Calculated properties

| Formula | Case | Method | Remark | Result |
|---|---|---|---|---|
| otherwise adsorbate-free Si(001)-(2×1) | reaction GeH2* → GeH* + H* (decomposition of an adsorbed fragment; the group's H moves to a surface Si atom that is bonded to its site) bridging neighbouring atoms of two dimers in one row (Si and Si), slab model with a 2.36 nm² lateral cell | r2SCAN+rVV10 | - | ZPE correction to E_a -0.09 eV |
| Si0.5Ge0.5(100)-2×1 with one H saturating the dangling bond of each dimer atom | etch step (*Ge)2(*SiH)Ge(OH) + H2O(g) → (*Ge)(*SiH)Ge(OH)2 + *GeH (H2O breaking the Ge-Ge back bond), simulation box with 1.22 nm² in-plane area | r2SCAN+rVV10 | one random arrangement of the alloy | ΔZPE‡ (relative to the adsorbed state) -0.11 eV; zero-point correction to the barrier measured from the separated reactants -0.04 eV; vibrational zero-point correction to ΔE_ads of the unreacted molecule 0.07 eV; ΔZPE of reaction, from isolated reactants to product 0.00 eV |
| β-Si3N4(10-10) (NH2: 4.5 nm⁻², NH: 4.5 nm⁻²) | etch step (*N)3Si(NH2) + HF(g) → (*N)2SiF(NH2) + *NH (HF breaking the Si-N back bond, with a neighbouring group of the surface as the proton's relay), simulation box with 1.32 nm² in-plane area | r2SCAN+rVV10 | - | ΔZPE‡ (relative to the adsorbed state) -0.04 eV; zero-point correction to the barrier measured from the separated reactants -0.01 eV; vibrational zero-point correction to ΔE_ads of the unreacted molecule 0.03 eV; ΔZPE of reaction, from isolated reactants to product 0.11 eV |
| amorphous SiO2 with 4.1 OH per nm² | reaction O-H* + SiMe3(NHSiMe3) → O-SiMe3* + SiMe3(NH2) (first ligand exchange), 1.45 nm² cell | r2SCAN+rVV10 | one patch of a glass that a learned potential made | zero-point correction to the activation barrier (from an intermediate) 0.03 eV; difference in zero-point energy between the transition state and the separated reactants 0.02 eV; zero-point vibrational contribution to ΔE_ads in the pre-reaction state -0.02 eV; zero-point correction to ΔE_rxn, from the separated reactants to the separated products -0.01 eV |
| bare W(110) surface | reaction SiH3* → SiH2* + H* (further dissociation; following SiH4 → SiH3* + H*; the grafted Si is bonded to three W of the surface), slab model with a 1.13 nm² lateral cell | r2SCAN+rVV10 | - | ZPE correction to E_a -0.05 eV; change in the calculated reaction energy on including ZPE -0.01 eV |
| otherwise H-saturated Ge(110) | reaction SiH3Cl(g) → SiH2Cl* + H* (dissociative adsorption) at two bonded surface atoms (bare Ge and bare Ge), slab model with a 1.36 nm² lateral cell | r2SCAN+rVV10 | - | ΔZPE‡ (transition state minus adsorbed state) -0.03 eV; difference in zero-point energy between the transition state and the separated reactants -0.01 eV; zero-point vibrational contribution to ΔE_ads in the pre-reaction state 0.01 eV; ΔZPE of reaction (separated reactants → product) 0.03 eV |
| H-saturated 4H-SiC(0001) with single-bilayer steps | reaction SiH2Cl2(g) + H* → SiH2Cl* + HCl(g) (exchange with a surface group; the two bonds swap partners) at a surface C atom at a step's edge, slab model with a 2.62 nm² lateral cell | r2SCAN+rVV10 | - | ΔZPE‡ (transition state minus adsorbed state) -0.12 eV; difference in zero-point energy between the transition state and the separated reactants -0.11 eV; zero-point vibrational contribution to ΔE_ads in the pre-reaction state 0.01 eV; zero-point correction to ΔE_rxn, from the separated reactants to the separated products -0.09 eV |
| ZnF2(110) | ligand transfer F* + AlCl(CH3)2 → CH3* + AlFCl(CH3), which hands CH3 to a top Zn atom (originally bonded to 5 F), 1.65 nm² cell | r2SCAN+rVV10 | - | zero-point energy correction to the activation barrier, relative to the adsorbed state -0.01 eV; ΔZPE‡ (separated reactants → TS) 0.00 eV; change in zero-point energy on adsorption, before reaction 0.02 eV; change in zero-point energy from the separated reactants to the separated products 0.01 eV |
| amorphous Si2N2O surface bearing 1.7 NH2 groups, 3.4 OH groups and 3.4 NH groups per square nanometer | etch step (*NH)2(*O)SiF + HF(g) → (*NH)2SiF2 + *OH (HF breaking the Si-O back bond), starting coordination of the Si site: 1 F at 1.59 Å + 1 O at 1.64 Å + 2 N at 1.69, 1.71 Å, scissile bond 1.64 Å, A_cell = 1.18 nm² | r2SCAN+rVV10 | one patch of a glass that a learned potential made; one site of one small amorphous model; the surface is metastable, as it has a lower form | ΔZPE‡ (relative to the adsorbed state) -0.03 eV; zero-point correction to the barrier measured from the separated reactants 0.04 eV; vibrational zero-point correction to ΔE_ads of the unreacted molecule 0.07 eV |
| Mo(110) with 0.9 F per nm² on its terrace | etch step *Mo + *F → MoF(g) (the Mo is an adatom, and takes F from the terrace), 1.12 nm² cell | r2SCAN+rVV10 | - | ZPVE correction to the reaction barrier -0.01 eV |
| Cl-covered Si(001)-2×1, with one P atom just under the site | reaction SiH4(g) + Cl* → H* + SiH3Cl(g) (exchange with a surface group; the two bonds swap partners) at a surface Si atom, slab model with a 2.36 nm² lateral cell | r2SCAN+rVV10 | - | ΔZPE‡ (transition state minus adsorbed state) 0.00 eV; difference in zero-point energy between the transition state and the separated reactants 0.04 eV; zero-point vibrational contribution to ΔE_ads in the pre-reaction state 0.03 eV; zero-point correction to ΔE_rxn, from the separated reactants to the separated products 0.04 eV |
| (0001) surface of fluorinated α-Al2O3, 15.3 F atoms/nm² | ligand transfer F* + SiCl2(CH3)2 → Cl* + SiFCl(CH3)2, which hands Cl to a top Al atom (originally bonded to 3 O and 3 F), periodic surface cell, 1.37 nm² in area | r2SCAN+rVV10 | - | zero-point energy correction to the activation barrier, relative to the adsorbed state -0.06 eV; ΔZPE‡ (separated reactants → TS) -0.06 eV; change in zero-point energy on adsorption, before reaction 0 eV |
| otherwise hydrogen-covered Si0.75Ge0.25(001)-(2×1) surface, epitaxially strained to the Si lattice parameter (−1.0%) | reaction SiH2Cl2(g) → SiH2Cl* + Cl* (dissociative adsorption) at the two atoms of one dimer (bare Ge and bare Ge), slab model with a 2.36 nm² lateral cell | r2SCAN+rVV10 | one random arrangement of the alloy | ΔZPE‡ (transition state minus adsorbed state) -0.02 eV; difference in zero-point energy between the transition state and the separated reactants -0.01 eV; zero-point vibrational contribution to ΔE_ads in the pre-reaction state 0.01 eV; ΔZPE of reaction (separated reactants → product) 0.01 eV |
| hydroxylated bixbyite In2O3(111) (3.4 bridging OH nm⁻²) | reaction O-H* + Sn(NMe2)4 → O-Sn(NMe2)3* + HNMe2 (first ligand exchange), slab model with a 1.78 nm² lateral cell | r2SCAN+rVV10 | - | ΔZPE‡ (transition state minus adsorbed state) -0.10 eV; difference in zero-point energy between the transition state and the separated reactants -0.07 eV; zero-point vibrational contribution to ΔE_ads in the pre-reaction state 0.03 eV; zero-point correction to ΔE_rxn, from the separated reactants to the separated products 0.03 eV |
| a-InGaZnO4 with 6.9 OH/nm² | reaction O-H* + O-SiH2(NEt2)* → (O)2SiH2* + HNEt2 (later ligand exchange; following O-H* + SiH2(NEt2)2 → O-SiH2(NEt2)* + HNEt2; the grafted Si is bonded to one O of the surface), slab model with a 1.16 nm² lateral cell | r2SCAN+rVV10 | one patch of a glass that a learned potential made | ZPE correction to E_a 0.04 eV |
| hydroxylated monoclinic HfO2(-111) with 2.3 terminal and 2.3 bridging OH/nm² | reaction O-H* + Ru(EtCp)(dmpd) → O-Ru(EtCp)* + Hdmpd (first ligand exchange; dmpd = 2,4-dimethylpentadienyl), slab model with a 1.31 nm² lateral cell | r2SCAN+rVV10 | the saddle may be that of another motion | ΔZPE‡ (transition state minus adsorbed state) -0.04 eV; difference in zero-point energy between the transition state and the separated reactants -0.04 eV |
| bare Rh(111) surface | reaction Br* + H* → HBr (ligand's removal by adsorbed hydrogen; following HBr → Br* + H*), slab model with a 0.99 nm² lateral cell | r2SCAN+rVV10 | r2SCAN+rVV10's magnetism here may be an artefact; the saddle covers only part of the step | ZPE correction to E_a 0.00 eV |